* pristine p(2×2)-reconstructed Si(100) with buckled dimers, Cl atom (bonded to Si of the surface) of the adsorbed product of the step SiCl3* → SiCl2* + Cl* (earlier: Si2Cl6 dissociates at its bond to SiCl3; SiCl3 = trichlorosilyl), areal coverage of 0.85 per square nanometer: r2SCAN+rVV10 (remark: the product may have lower forms) Cl–Si bond length to the surface 2.08 Å, perpendicular height above the outermost heavy atom of the adsorbate-free substrate 1.6 Å